crystal	theory	energy relative to the initial configuration [eV]
Si: silicon with 1 B and 2 Zn added, and 1 Si removed, in charge state +1, structure 080445	PBEsol	-0.32